Computed values

## a-InGaZnO4 obtained at a quenching rate of 270 K ps⁻¹, O atom (bonded to 2 In and 2 Zn; 3.86 Å from the defect) at interstitial H (charge -1; as a hydroxyl; nearest metals Ga at 2.5 Å, In at 2.7 Å, Zn at 3.0 Å, In at 3.4 Å and In at 3.5 Å)
LAK on r2SCAN geometries results
remark: such values missed their lab check; a learned potential made the glass; it may ionize in a larger cell; metals trap two of the electrons, and in HSE06 such forms are almost never as stable as charge +1
NQCC C_Q for ¹⁷O: -1.13 MHz